Computed values

Zr2PtGe (P21/m), (010) surface, 5.9 Å film
functional: HISS+SOC
density of states within about 0.2 eV of the Fermi level: 0.542 states/eV per atom

tetragonal In2AlAsSb2 (#119), neutral Al self-interstitial, pure-element reservoirs, 30-atom supercell
functional: vdW-DF-C09
remark: doubtful: it includes the strain energy of another functional's geometry
defect formation energy: 2.0 eV

R-phase BiFeO3, Na substituting for Fe, 1 in every 8 substituted
functional: r2SCAN+rVV10
net spin moment of the cell: 3 μB
largest spin moment on one atom: 3.875 μB

rhombohedral TiTaC (#160), neutral Ti-on-Ta antisite defect (site 1 of 2), pure-element reservoirs, 24-atom supercell
functional: rMS-RPBEl
remark: doubtful: it includes the strain energy of another functional's geometry
defect formation energy: -0.3 eV

GaS (R-3m), Ni substituting for Ga, 1 in 14
functional: r2SCAN+rVV10
net spin moment of the cell: 1 μB
largest spin moment on one atom: 0.809 μB

Mg2AgF5 (Cmcm), O substituting for F (site 3 of 3), 1 in 30
functional: SevenNet-0 (machine-learned potential)
substitution energy: 2.7 eV

C15 TiCo2 (Fd-3m), Zn substituting for Ti, 1 in 8
functional: r2SCAN meta-GGA
substitution energy: 1.0 eV

tetragonal RuRh6Pd (#123), neutral Rh vacancy (next to 2 Pd, 8 Rh and 2 Ru), pure-element reservoirs, 32-atom supercell
functional: MACE-MPA-0 (machine-learned potential)
defect formation energy: 1.8 eV

Ba2YS3, (010) surface slab, with a thickness of about 13 Å, orientation given in the ordered crystal's own axes
functional: DFT (PBEsol)
calculated band gap: 0.0 eV

cubic LiBr (#216), neutral Li vacancy, supercell size: 54 atoms
functional: DFT (PBEsol)
net spin moment of the cell: 1 μB
largest spin moment on one atom: 0.139 μB

trigonal RbAgPtF6 (#149)
functional: HSE12s
calculated widest gap near the Fermi level: 4.572 eV
calculated gap between filled and empty levels: 4.572 eV

(10-11)-oriented rhombohedral Pd2AuSi4 surface (#166), 10.0 Å thick
functional: TM
work function: 4.9 eV